Computed values

Compound; System; Functional; Remark; BE(Pd 3d5/2) relative to the Fermi edge with single-line experimental calibration [eV]; ΔEB(Pd 3d5/2) relative to the substrate line [eV]
bare Pd(111); "surface Pd atom (bonded to H and 9 Pd; level with the adsorbate-free surface's top heavy atom; one of 4 alike) beside reacted H2 (split into 2 × H (on Pd)), coverage 0.95 per nm²"; RPBE ΔSCF on r²SCAN+rVV10 geometries; other products may be lower; 335.02; -0.06